Calculated properties

When Fe4Co2SnSi (space group P-4m2) is calculated with HSE06, the net magnetic moment μ is 1.77 Bohr magnetons per atom.
When the (100) surface of uranium dibismuthide (space group P4/nmm) (t_film = 8.8 Å) is calculated with PBEsol (remark: not the ground state), the net magnetic moment μ is 0.75 Bohr magnetons per atom.
When the (010) surface of Rb4IrO4 (space group C2/m) (t_film = 12.9 Å) is calculated with HSE06 (remark: doubtful: two programs disagree under PBEsol), the net magnetic moment μ is 0.33 Bohr magnetons per atom.
We ran LDA on the (11-20) surface of ZrFeSb (space group P63mc) (t_film = 10.8 Å) and found that its net magnetic moment μ is 0.42 Bohr magnetons per atom.
We ran PBEsol on the (10-10) surface of Sc2Mn3Ge (space group P63/mmc) (12.7 Å film) and found that its net magnetic moment μ is 0.22 Bohr magnetons per atom.
When MgMnTeSe (space group Pmm2) is calculated with SCAN+rVV10, the net magnetic moment μ is 1.25 Bohr magnetons per atom.
When the (101) surface of U2Cu4As5 (space group I4/mmm) (t_film = 11.7 Å) is calculated with PBEsol, the net magnetic moment μ is 0.34 Bohr magnetons per atom.
We ran PBEsol on VAu3 (space group P63/mmc) (remark: not the ground state) and found that its net magnetic moment μ is 0.63 Bohr magnetons per atom.
We ran LDA on LiTiTe2 (space group P-3m1) and found that its net magnetic moment μ is 0.15 Bohr magnetons per atom.
When the (010) surface of Ca2FeMoO6 (space group P21/c) (5.5 Å film) is calculated with PBEsol, the net magnetic moment μ is 0.40 Bohr magnetons per atom.
We ran r²SCAN on the (100) surface of CoPd3Ni4 (space group I4/mmm) (t_film = 7.4 Å) and found that its net magnetic moment μ is 0.81 Bohr magnetons per atom.
We ran MGGAC on the (101) surface of Mn2GeSe4 (space group I-42m) (t_film = 10.1 Å) (remark: not the ground state) and found that its net magnetic moment μ is 1.43 Bohr magnetons per atom.